We ran DFT-PBEsol on the (11-20) surface of AgCuAl2 (P-6m2) (5.7 Å film) and found that its surface energy is 1.11 J m⁻².
We ran DFT-PBE on a (001)-oriented MoCo$_2$B$_4$ surface (Immm) (12.4-Å-thick slab) and found that its surface energy is 2.33 J m⁻².